When the Mg_Hf–Y_Hf complex in HZO (Pc, monoclinic) (atomically ordered alloy) is calculated with r²SCAN (remark: Mg_Hf–Y_Hf can rearrange into a lower defect), the metastable (−1/−2) CTL above the VBM is 0.89 eV.